DFT results

Bi4HfSb2Sr (space group P-4m2, tetragonal) by PET-OMat-S (machine-learned potential) => highest zone-center phonon frequency of the computed cell 105.2 cm-1
HfZrPtS6, sheet by PW91 => highest zone-center phonon frequency of the computed cell 327.4 cm-1
Sr2HfZrO6 (space group P4/mbm) by MACE-MPA-0 (machine-learned potential) => highest zone-center phonon frequency of the computed cell 775.4 cm-1
ordered Na0.25Li0.75H (space group Pm-3m, cubic) by PET-MAD-S 1.6+D3(BJ) (machine-learned potential) => highest zone-center phonon frequency of the computed cell 1179 cm-1, alloy formation enthalpy from the Fm-3m parent compounds NaH and LiH 59.84 meV atom⁻¹